Formula, Space group, Method, Calculated band gap [eV]
GeC, "P3m1, trigonal", HISS, 3.20